Calculated properties

At the r2SCAN level, tetragonal Al4N2PSb (space group P-4m2) shows a density of states within about 0.2 eV of the Fermi level of 0.197 states/eV per atom.